DFT results

Q: What does r²SCAN give for BaMgZnIn2 in I-4m2, No. 119?
A: The average Bader charge of Ba is 1.22 e, the average Bader charge of Mg is 1.35 e, the average Bader charge of Zn is -0.34 e and the average Bader charge of In is -1.12 e.

Task: estimate the r²SCAN result for Ta2CoIrSn2 in Pm, No. 6.
Answer: average Bader charge of Ta 1.34 e, average Bader charge of Co -1.08 e, average Bader charge of Ir -1.89 e and average Bader charge of Sn 0.15 e

Q: What does r²SCAN+rVV10 give for C11H18Cl2N4OZn in P-1, No. 2?
A: The average Bader charge of N is -0.86 e, the average Bader charge of H is 0.16 e, the average Bader charge of Zn is 1.21 e, the average Bader charge of C is 0.17 e, the average Bader charge of O is -1.24 e and the average Bader charge of Cl is -0.69 e.

Q: What does r²SCAN+U give for BaCaVF6 in P-31c, No. 163?
A: The average Bader charge of Ba is 1.76 e, the average Bader charge of Ca is 1.67 e, the average Bader charge of V is 1.61 e and the average Bader charge of F is -0.84 e.

Q: What does r²SCAN give for RbNaMgP2O7 in Pna21, No. 33?
A: The average Bader charge of Rb is 0.90 e, the average Bader charge of Na is 0.90 e, the average Bader charge of Mg is 1.78 e, the average Bader charge of P is 3.86 e and the average Bader charge of O is -1.61 e.

Task: estimate the r²SCAN result for Ni5CuGa6 in Cmmm.
Answer: average Bader charge of Ni -0.35 e, average Bader charge of Cu -0.16 e and average Bader charge of Ga 0.32 e

Task: estimate the r²SCAN+rVV10 result for Tl2AgI3 in R-3, No. 148.
Answer: average Bader charge of Tl 0.60 e, average Bader charge of Ag 0.34 e and average Bader charge of I -0.51 e

Q: What does r²SCAN give for SrZnPF in P4/nmm, No. 129?
A: The average Bader charge of Sr is 1.62 e, the average Bader charge of Zn is 0.60 e, the average Bader charge of P is -1.35 e and the average Bader charge of F is -0.86 e.

Task: estimate the r²SCAN+U result for Rb2UIBr5 in Cm, No. 8.
Answer: average Bader charge of Rb 0.88 e, average Bader charge of U 2.21 e, average Bader charge of I -0.63 e and average Bader charge of Br -0.67 e

Task: estimate the r²SCAN result for ZrTcSb in I4/mmm, No. 139.
Answer: average Bader charge of Zr 1.48 e, average Bader charge of Tc -0.62 e and average Bader charge of Sb -0.86 e

Q: What does r²SCAN give for Mg3(BO3)F3 in P63/m, No. 176?
A: The average Bader charge of Mg is 1.78 e, the average Bader charge of B is 2.42 e, the average Bader charge of O is -1.68 e and the average Bader charge of F is -0.90 e.

Q: What does r²SCAN give for Hf2Nb4C3P3 in C2/c?
A: The average Bader charge of Hf is 1.86 e, the average Bader charge of Nb is 1.56 e, the average Bader charge of C is -1.95 e and the average Bader charge of P is -1.37 e.